Simulation summary

Compound  Space group  System  Functional  Remark  Core-level Ca 2p binding-energy shift (relative to the perfect crystal) [eV]  Initial-state part of the Ca 2p shift (relative to the perfect crystal) [eV]  Final-state (screening) part of the Ca 2p shift (relative to the perfect crystal) [eV]
CaF2  Fm-3m  Na on Ca's site next to a vacancy of F, charge 0, atom: Ca with 7 F at 2.27 to 2.33 Å, 2.5 Å from the defect  r2SCAN ΔSCF  such values missed their lab check, which had only other elements  -0.01  -0.01  0.00